r2SCAN run on ZnMnSe2 (P3m1) (remark: without LO-TO splitting) finished: highest Γ-point phonon frequency = 223 1/cm
r2SCAN run on EuSnTeO6 (P312, No. 149) (remark: without LO-TO splitting) finished: highest Γ-point phonon frequency = 613 1/cm
r²SCAN with spin–orbit coupling run on BaAs2 (Pc, No. 7), electron transport (remark: The undoped crystal's own electrons and holes change the coefficient by 10 μV/K or more up to 10¹⁸ per cm³ at 600 K and up to 10¹⁹ at 900 K, and the second set's often at heavier doping and lower temperature too. Those values hang on the gap, and on giving electrons and holes the same relaxation time. r2SCAN usually makes a gap too narrow. HSE06 gives these bands a gap of 0.82 eV) finished: Seebeck coefficient at room temperature and a carrier concentration of 1e+18 cm⁻³ = -457 μV K⁻¹, Seebeck coefficient at room temperature and a carrier concentration of 1e+19 cm⁻³ = -263 μV K⁻¹, Seebeck coefficient at room temperature and a carrier concentration of 1e+20 cm⁻³ = -97 μV K⁻¹, Seebeck coefficient at room temperature and a carrier concentration of 1e+21 cm⁻³ = -53 μV K⁻¹
r²SCAN+U run on Sr2MoO4 (Immm, No. 71) finished: dω/dP of the highest-frequency phonon = 10.4 cm-1/GPa, Grüneisen parameter of the highest-frequency mode = 2.13, minimum Grüneisen coefficient of vibrational modes with wavenumbers of at least 50 cm-1 = 0.35, bulk modulus = 139 GPa